compound, case, functional, remark, shortest bond from the adsorbed Ga to the surface's P [Å], shortest bond from the adsorbed Ga to the surface's Ga [Å]
clean GaP(001)-2×4 with mixed dimers, "reaction GaCl(g) → GaCl* (adsorption of a growth species), 2.36 nm² supercell", r2SCAN+rVV10, a bond of the slab itself opens, 2.29, 2.40